Computed values

| crystal | space group | system | method | remark | ionization energy [eV] |
|---|---|---|---|---|---|
| zinc-blende SiGe | F-43m | (110) surface, 3.9 Å film, hydrogen-capped | HSE06@PBE | - | 5.4 |
| phenacite-type Ge3N4(0001) surface | - | 7.7 Å film | PW91 | - | 5.8 |
| Mo2TeS3 | Cm | freestanding sheet, 2 layers | LDA | doubtful | 4.2 |
| cristobalite-type GeO2(100) surface | P4_12_12 | 5.0 Å film | PBE0@PBE | - | 10.2 |
| InBi4SbTe9 | Cm | freestanding sheet, 2 layers | r2SCAN+D4 | doubtful | 5.2 |
| Al4GeO8(001) surface | C2/m | 15.1 Å film | PBE0@PBE | - | 8.4 |
| TaTlS3(010) surface | Pnma | 5.2 Å film | GGA-PBEsol | - | 6.2 |
| GaInN2(110) surface | I-42d | 6.8 Å film | GGA-PBE | - | 5.4 |